Sc6Sb2N5 [#194], (0001) facet by r²SCAN+rVV10 => work function 4.96 eV
KPtGa6 [P4/nmm], (102) surface by r2SCAN => work function 3.41 eV